DFT results

PET-MAD-S 1.6+D3(BJ) (machine-learned potential) gives triclinic Ge1 I2 Si1 Te2 (#2) a G_VRH of 9.38 GPa, a VRH-averaged elastic modulus E of 23.36 GPa, a largest normal-mode wavenumber at the simulation cell's Brillouin-zone center of 408.8 cm-1, an E_mix (ref. SiTeI and GeTeI, both C2/m) of -0.216 meV atom⁻¹ and a ν_H of 0.244.
PET-OMat-S (machine-learned potential) predicts that tetragonal Ge1 Zr2 (#140) has a G_VRH of 84.02 GPa, a VRH-averaged elastic modulus E of 204.3 GPa, an elastic tensor component C11 of 212.9 GPa, an elastic tensor component C12 of 62.87 GPa, an elastic tensor component C13 of 71.94 GPa and an elastic tensor component C33 of 242.7 GPa.
r²SCAN gives triclinic Br3 Ca1 Cl3 Mg1 Tl2 (#1) (remark: doubtful) a G_VRH of 12.47 GPa, a VRH-averaged elastic modulus E of 32.89 GPa, a largest normal-mode wavenumber at the simulation cell's Brillouin-zone center of 286.1 cm-1, an E_mix (ref. CaMgTl2Cl6 and CaMgTl2Br6, both R-3) of -4.919 meV atom⁻¹, a ν_H of 0.319 and a speed of sound (longitudinal, polycrystalline) of 3.162 km s⁻¹.
GGA-PBEsol gives rhombohedral Cd3 S2 Te2 Zn1 (#160) a G_VRH of 17.18 GPa, a VRH-averaged elastic modulus E of 46.38 GPa, an elastic tensor component C11 of 79.38 GPa, an elastic tensor component C12 of 38.71 GPa, an elastic tensor component C13 of 34.77 GPa and an elastic tensor component C33 of 88.53 GPa.
MACE-MPA-0 (machine-learned potential) gives tetragonal As1 In4 P1 Sb2 (#82) a G_VRH of 18.44 GPa, a VRH-averaged elastic modulus E of 48.80 GPa, a largest normal-mode wavenumber at the simulation cell's Brillouin-zone center of 290.1 cm-1, an E_mix (ref. In2AsSb and In2PSb, both I-42d) of -0.737 meV atom⁻¹, a ν_H of 0.323 and a Vickers hardness H_V from an empirical formula of 2.785 GPa.
PET-OMAD-S (machine-learned potential) gives cubic Al1 Cu1 Ni1 Ti1 (#216) a G_VRH of 59.98 GPa, a VRH-averaged elastic modulus E of 158.7 GPa, an elastic tensor component C11 of 189.3 GPa, an elastic tensor component C12 of 129.2 GPa, an elastic tensor component C44 of 94.99 GPa and a ν_H of 0.323.
Stillinger-Weber (force field) gives trigonal Cd4 Se5 Te1 Zn2 (#156) a G_VRH of 28.35 GPa, a VRH-averaged elastic modulus E of 72.97 GPa, an elastic tensor component C11 of 99.66 GPa, an elastic tensor component C12 of 40.21 GPa, an elastic tensor component C13 of 34.05 GPa and an elastic tensor component C33 of 97.59 GPa.
GGA-PBEsol gives K2Lu4TaNbO12 (Cm) a G_VRH of 41.29 GPa, a VRH-averaged elastic modulus E of 111.0 GPa, a largest normal-mode wavenumber at the simulation cell's Brillouin-zone center of 802.1 cm-1, an E_mix (ref. KLu2NbO6 and KLu2TaO6, both C2/m) of 0.011 meV atom⁻¹, a ν_H of 0.344 and a speed of sound (longitudinal, polycrystalline) of 4.726 km s⁻¹.
GGA-PBEsol gives cubic F6 Pb1 Sr1 (#225) a G_VRH of 17.45 GPa, a VRH-averaged elastic modulus E of 46.68 GPa, an elastic tensor component C11 of 128.6 GPa, an elastic tensor component C12 of 7.63 GPa and an elastic tensor component C44 of 4.90 GPa.
r²SCAN gives orthorhombic Ge1 Si7 Sn2 (#44) a G_VRH of 54.47 GPa, a VRH-averaged elastic modulus E of 133.1 GPa, a ν_H of 0.222, a Vickers hardness H_V from an empirical formula of 8.225 GPa and a speed of sound (longitudinal, polycrystalline) of 6.448 km s⁻¹.
SevenNet-l3i5+D3(BJ) (machine-learned potential) predicts that monoclinic Cd1 K1 Rb1 Se4 Zn2 (#8) has a G_VRH of 12.99 GPa, a VRH-averaged elastic modulus E of 34.00 GPa, a ν_H of 0.309, a speed of sound (longitudinal, polycrystalline) of 3.120 km s⁻¹, a polycrystalline transverse sound velocity of 1.641 km s⁻¹ and a θ_D^el of 184.1 K.
MACE-MPA-0 (machine-learned potential) gives hexagonal Al1 Sr2 Zn3 (#187) a G_VRH of 19.88 GPa, a VRH-averaged elastic modulus E of 50.01 GPa, an elastic tensor component C11 of 74.56 GPa, an elastic tensor component C12 of 27.02 GPa, an elastic tensor component C13 of 26.09 GPa and an elastic tensor component C33 of 32.33 GPa.
GGA-PBEsol gives tetragonal Se2 Sn1 Sr1 (#123) a G_VRH of 26.03 GPa, a VRH-averaged elastic modulus E of 66.53 GPa, a largest normal-mode wavenumber at the simulation cell's Brillouin-zone center of 169.4 cm-1, a ν_H of 0.278, a speed of sound (longitudinal, polycrystalline) of 3.970 km s⁻¹ and a polycrystalline transverse sound velocity of 2.201 km s⁻¹.
PET-MAD-S 1.6 (machine-learned potential) predicts that monoclinic Re3 Ta1 (#10) has a G_VRH of 91.57 GPa, a VRH-averaged elastic modulus E of 242.7 GPa, a ν_H of 0.325, a speed of sound (longitudinal, polycrystalline) of 4.216 km s⁻¹, a polycrystalline transverse sound velocity of 2.146 km s⁻¹ and a θ_D^el of 287.5 K.
Stillinger-Weber (force field) gives monoclinic Cd3 Se3 Te2 Zn2 (#8) a G_VRH of 27.25 GPa, a VRH-averaged elastic modulus E of 70.31 GPa, a ν_H of 0.290, a speed of sound (longitudinal, polycrystalline) of 4.018 km s⁻¹, a polycrystalline transverse sound velocity of 2.184 km s⁻¹ and a θ_D^el of 239.1 K.
PET-MAD-S 1.6 (machine-learned potential) gives orthorhombic Cu1 Ru2 W1 (#47) a G_VRH of 40.19 GPa, a VRH-averaged elastic modulus E of 114.5 GPa, a ν_H of 0.424, a speed of sound (longitudinal, polycrystalline) of 4.724 km s⁻¹, a polycrystalline transverse sound velocity of 1.715 km s⁻¹ and a θ_D^el of 242.6 K.